DFT results

crystal; system; theory; remark; VBM depth below vacuum [eV]
AuPS2; sheet; DFT-LDA; doubtful; 4.92